Calculated properties

Ta2N [P-31m], dilute Mn solute
functional: GGA-PBEsol
heat of solution of Mn on Ta's site: 1.26 eV
heat of solution of Mn on Ta's site at saturation: 1.40 eV
change of volume by one atom of Mn on Ta's site: -3.7 Å³